{"formula": "ZrCu2Zn", "sg": "Fm-3m", "case": "neutral Cu vacancy, 32-atom cell", "xc": "DFT-LDA", "electronic density of states near the Fermi level (within about 0.4 eV) [states/eV per atom]": 0.448}
{"formula": "ZrW₂MoS₈", "sg": "#8", "xc": "HSE03", "electronic density of states near the Fermi level (within about 0.4 eV) [states/eV per atom]": 0.192}
{"formula": "Au₄Cu₃In", "sg": "#12", "case": "neutral Cu on the In site, 32-atom supercell", "xc": "DFT-LDA", "electronic density of states near the Fermi level (within about 0.4 eV) [states/eV per atom]": 0.316}
{"formula": "SrAu₁₀Zn₂", "sg": "#2", "case": "neutral Au self-interstitial, 26-atom supercell", "xc": "GGA-PBEsol", "electronic density of states near the Fermi level (within about 0.4 eV) [states/eV per atom]": 0.283}
{"formula": "TaMoSe₄", "sg": "#51", "xc": "r2SCAN+D3(BJ)", "electronic density of states near the Fermi level (within about 0.4 eV) [states/eV per atom]": 0.504}
{"formula": "Ba₄Au₅Ge₃", "sg": "#8", "xc": "r2SCAN meta-GGA", "electronic density of states near the Fermi level (within about 0.4 eV) [states/eV per atom]": 0.349}
{"formula": "BaMnAl₃", "sg": "#221", "case": "neutral Al vacancy, 40-atom supercell", "xc": "HSE06 hybrid DFT", "remark": "doubtful: the cells may be in different spin or electronic states, so their differences needn't come from the stated change", "electronic density of states near the Fermi level (within about 0.4 eV) [states/eV per atom]": 0.340}
{"formula": "Mo", "sg": "Im-3m", "case": "Ti substituting for Mo, 1 in 32", "xc": "HSE06 hybrid DFT", "electronic density of states near the Fermi level (within about 0.4 eV) [states/eV per atom]": 0.435}